First-principles data

* tetragonal ordered BaZr0.5Hf0.5O3 [P4/mmm], neutral barium-site vacancy (VBa), 30-atom supercell: DFT (PBE) (remark: doubtful) total spin magnetic moment of the cell 0.258 μ_B, largest on-site spin moment 0.024 μ_B
* trigonal TiNi3Al2 [P-3m1], (11-20) surface plane, 6.1 Å slab: MEAM (force field) γ_surf 1.9 J m⁻²
* tetragonal Nb5CN4 [I4/m], (110) surface plane, 4.9 Å slab: r2SCAN meta-GGA workfunction 3.4 eV
* monoclinic LiAsSe2 [C2/m], (110) surface plane, 5.4 Å slab: DFT (PBE) electron affinity χ 4.7 eV
* rhombohedral InGaO3 [R3c]: r2SCAN meta-GGA bulk modulus B0 186 GPa
* trigonal Cd4Hg2Se5S [P3m1]: PBEsol0 (remark: doubtful: it includes the strain energy of another functional's geometry) E_mix (ref. Cd2HgS3 and Cd2HgSe3, both P3m1) 0.673 meV atom⁻¹
* trigonal In2AlP3 [P3m1], (11-20) surface plane, 4.1 Å slab: DFT (PBEsol) computed band gap Eg 1.9 eV
* trigonal Zn6Te5Se [P31m], indium substituting for zinc (InZn) (site 3 of 3), 16.7% In doping: r2SCAN meta-GGA a-axis length 7.460 Å, lattice parameter c 7.276 Å, mean distance between the dopant and its 4 nearest neighbours 2.910 Å, change in cell volume per atom 6.169 %